Computed values

Task: estimate the r2SCAN with HSE06 band edges result for a K self-interstitial in cubic KY3F10 (in the growth regime where the defect forms most readily).
Answer: ΔHf (EF = E_VBM + Eg/2) -0.94 eV

Q: What does r2SCAN+rVV10 with HSE06 band edges give for the Sn vacancy in rhombohedral SnGe7Te8 (space group #160) (in the growth regime where the defect forms most readily) (remark: Its formation energy is below zero at every Fermi level, so either the crystal takes up this defect in bulk, or a competing phase that would limit it isn't listed)?
A: The ΔHf (EF = E_VBM + Eg/2) is -0.88 eV.

Q: What does r²SCAN give for tetragonal Co5Ga4Ge (space group #123)?
A: The lowest plasmon energy is 19.79 eV and the bandwidth of hyperbolic dispersion is 0.00 eV.

Q: What does r²SCAN give for the 197Au Mössbauer spectrum of HfZr2AuN (space group P4/mmm)?
A: The electric quadrupole splitting at the gold nucleus is -0.39 mm/s, the EFG tensor eigenvalue Vzz for Au is -3.70 ×10²¹ V/m² and the asymmetry parameter of the electric field gradient at Au is 0.00.

Q: What does r2SCAN+rVV10 give for recoil-free γ-ray resonance absorption by gold-197 in triclinic C16H6AuCuF10N2 (space group #1)?
A: The electric quadrupole splitting at the gold nucleus is -9.77 mm/s, the EFG tensor eigenvalue Vzz for Au is -92.0 ×10²¹ V/m² and the asymmetry parameter of the electric field gradient at Au is 0.06.

Q: What does r2SCAN+rVV10 with HSE06 band edges give for a TbZn(110) contact on bismuth germanate (110) (remark: this method failed a lab check: a barrier's change between two metals on one substrate; 4f levels left out)?
A: The Schottky barrier height for electrons is 1.11 eV.

Q: What does r²SCAN give for orthorhombic RbGaH2 (space group #62) (temperature: 300 K)?
A: The median mean free path (MFP) of heat-conducting phonons is 9.5 nm.

Q: What does r2SCAN + SOC give for tetragonal ZnMn(SeO4)2 (space group #119)?
A: The anisotropy constant K is 0.012 MJ/m³.

Q: What does r2SCAN+rVV10 with HSE06 band edges give for a Bi self-interstitial in rhombohedral BiInTe2 (space group #160) (in the growth regime where the defect forms most readily) (remark: further charges may be stable; The perfect crystal gains by a distortion that a defect or a carrier set off in another calculation, so it is probably unstable at 0 K, and these numbers are for the undistorted form)?
A: The formation energy (charge +1, Fermi level at VBM) is 0.53 eV and the formation energy (charge 0, Fermi level at VBM) is 0.68 eV.

Task: estimate the r²SCAN result for the 197Au Mössbauer spectrum of La2AuAl6Ge4 (space group R-3m).
Answer: electric quadrupole splitting at the gold nucleus 0.63 mm/s, EFG tensor eigenvalue Vzz for Au 5.98 ×10²¹ V/m² and asymmetry parameter of the electric field gradient at Au 0.00

Q: What does r2SCAN + SOC give for spinel CdFe2O4?
A: The anisotropy constant K is 0.21 MJ/m³ and the MCA energy is 0.055 meV per magnetic atom.

Task: estimate the r²SCAN result for hexagonal Y3IrGa3Si2 (space group #189).
Answer: EFG tensor eigenvalue Vzz for Ir 7.14 ×10²¹ V/m², asymmetry parameter of the electric field gradient at Ir 0.00, absolute value of the nuclear quadrupole coupling constant of iridium 141 MHz and highest pure quadrupole resonance frequency of iridium 70.4 MHz

Task: estimate the r²SCAN result for monoclinic BaCaPtO3 (space group #12).
Answer: effective mass of the hole polaron 6.2 m0

Q: What does r2SCAN+rVV10 give for orthorhombic RbCe2S4 (space group #62)?
A: The centre of gravity of the occupied S 3p states with respect to the Fermi energy is -2.35 eV.

Q: What does r²SCAN give for tetragonal Ag3AuZn4 (space group #139)?
A: The EFG tensor eigenvalue Vzz for Au is 4.24 ×10²¹ V/m², the asymmetry parameter of the electric field gradient at Au is 0.00, the absolute value of the nuclear quadrupole coupling constant of gold is 56.1 MHz and the highest pure quadrupole resonance frequency of gold is 28.1 MHz.

Task: estimate the r2SCAN+rVV10 result for barium magnesium tungstate (110) on an YAG(110) substrate.
Answer: interfacial work of separation 1.25 J m-2 and interface dipole Δ -0.36 eV

Task: estimate the r2SCAN + SOC result for TcI2Cl2 (space group Immm).
Answer: anisotropy constant K 0.29 MJ/m³ and MCA energy 0.25 meV per magnetic atom

Task: estimate the r²SCAN result for cubic Ag3Sn2Si3P6 (space group #217) (temperature: 300 K).
Answer: frequency ω at which the normalized cumulative κL reaches 50% 39 cm⁻¹ and frequency ω at which the normalized cumulative κL reaches 90% 221 cm⁻¹

Q: What does r2SCAN+rVV10 give for recoil-free γ-ray resonance absorption by iridium-193 in monoclinic La3IrNSe (space group #11)?
A: The electric quadrupole splitting at the iridium nucleus is -2.84 mm/s, the EFG tensor eigenvalue Vzz for Ir is -18.3 ×10²¹ V/m² and the asymmetry parameter of the electric field gradient at Ir is 0.19.

Task: estimate the r2SCAN + SOC result for triclinic BaP8 (space group #2) (remark: The undoped crystal's own electrons and holes change the coefficient by 10 μV/K or more up to 10¹⁸ per cm³ at 900 K, and the second set's often at heavier doping and lower temperature too. Those values hang on the gap, and on giving electrons and holes the same relaxation time. r2SCAN usually makes a gap too narrow. HSE06 gives these bands a gap of 1.44 eV).
Answer: intrinsic thermopower along the most conductive direction at 900 K 106 uV/K and S (undoped, second-best conducting axis, 900 K) -62 uV/K

Q: What does r2SCAN + SOC give for LuMnSi (space group Pnma)?
A: The m_orb(Lu) for M ∥ c is -0.017 Bohr magnetons, the m_orb(Mn) for M ∥ c is -0.001 Bohr magnetons and the orbital moment μL of Mn for spins parallel to the a axis is 0.009 Bohr magnetons.

Q: What does r2SCAN shifted to the HSE06 gap give for RbUOsO6 (space group Imma)?
A: The 589 nm absorption coefficient due to k-conserving transitions is 10 per μm.

Task: estimate the r2SCAN+rVV10 with HSE06 band edges result for Cl on the O site in orthorhombic WO2Cl2 (space group #26) (Wyckoff 2a, (x, y, z) = (0, 0.49, 0.48), μi fixed by the compound's decomposition products) (remark: further charges may be stable).
Answer: ΔHf (EF = E_VBM + Eg/2) -0.10 eV

Q: What does r²SCAN give for tetragonal SrLaY2Fe (space group #123)?
A: The mean spins by Hirshfeld partitioning (Fe) is 1.47 μB.

Task: estimate the r2SCAN + SOC result for Ni3Rh4Ir2 (space group C2/m).
Answer: orbital moment per Ir atom for M ∥ [−0.29 0 1] 0.016 Bohr magnetons and Ir orbital magnetic moment (spin quantization axis along b) 0.012 Bohr magnetons

Q: What does r2SCAN + SOC give for tetragonal LiMnSb (space group #129)?
A: The m_orb(Mn) for M ∥ c is 0.030 Bohr magnetons and the orbital moment μL of Mn for spins parallel to the a axis is 0.024 Bohr magnetons.

Q: What does r²SCAN give for the gallium nitride/amorphous Sc0.7Mg0.3O1.35 interface (remark: a learned potential made the glass)?
A: The density of the insulating layer is 3.499 g/cm³ and the optical permittivity of the dielectric is 3.841.

Task: estimate the r²SCAN result for monoclinic Ca6Pd2N (space group #14).
Answer: EFG tensor eigenvalue Vzz for N 0.83 ×10²¹ V/m², asymmetry parameter of the electric field gradient at N 0.33, absolute value of the nuclear quadrupole coupling constant of nitrogen 0.412 MHz and highest pure quadrupole resonance frequency of nitrogen 0.344 MHz

Task: estimate the r²SCAN result for monoclinic Ag2HgSiSe2S2 (space group #5).
Answer: rms vibrational amplitude of S in the a direction at 298 K 0.136 Å, u_rms(S) along b at 298 K 0.135 Å and √⟨u_c²⟩ of S at 298 K 0.135 Å

Task: estimate the r²SCAN result for Ca6Al2Sn (space group Immm).
Answer: resistivity × MFP, worst axis 149 ×10⁻¹⁶ Ω m²

Task: estimate the r²SCAN result for recoil-free γ-ray resonance absorption by iridium-193 in cubic NdIr2 (space group #227).
Answer: electric quadrupole splitting at the iridium nucleus -3.46 mm/s, EFG tensor eigenvalue Vzz for Ir -22.4 ×10²¹ V/m² and asymmetry parameter of the electric field gradient at Ir 0.00

Q: What does r²SCAN give for orthorhombic La4SbN2 (space group #63)?
A: The EFG tensor eigenvalue Vzz for Sb is -8.14 ×10²¹ V/m², the asymmetry parameter of the electric field gradient at Sb is 0.20, the absolute value of the nuclear quadrupole coupling constant of antimony is 107 MHz, the highest pure quadrupole resonance frequency of antimony is 31.8 MHz, the EFG tensor eigenvalue Vzz for N is -1.52 ×10²¹ V/m² and the asymmetry parameter of the electric field gradient at N is 0.06.